DFT results

When CuAu-ordered InGaSb2 (uniaxial strain ∥ [100]: +1.6%) is calculated with PBEsol, the strain energy is 1.484 meV per atom and the uniaxial tensile stress (negative in compression) is 0.994 GPa. We ran PBE on rhombohedral Sc3InGaN5 [R3m, no. 160] (remark: doubtful: it includes the strain energy of another functional's geometry) and found that its formation energy from the elements is -1.1 eV per atom.